Calculated properties

alpha-quartz O2Si, Cd_{Si} defect, charge +2, spin 2, about C2 symmetry, nucleus: Si with 4 O at 1.60 to 1.63 Å, 3.44 Å from the atom with the most spin, mean of 2 alike by r²SCAN on HSE06 geometries (remark: a lower, rearranged state exists; the ground state is unsure; the isotropic part lacks core polarization) → Fermi-contact hyperfine coupling a for silicon-29 1.34 MHz, anisotropic part b of the silicon-29 hyperfine interaction (where A∥ = a + 2b) -0.15 MHz
diamond cubic Si, Ti_{i} defect, charge 0, spin 1, about C3v symmetry, nucleus: Si with 4 Si at 2.35 to 2.36 Å, 4.52 Å from the atom with the most spin, mean of 3 alike by HSE06 hybrid DFT (remark: the ground state is unsure; the isotropic part lacks core polarization) → Fermi-contact hyperfine coupling a for silicon-29 10.8 MHz, anisotropic part b of the silicon-29 hyperfine interaction (where A∥ = a + 2b) -0.17 MHz